Computed values

BaCuN [C2/c]; HSE12s; theoretical band gap: 0.7 eV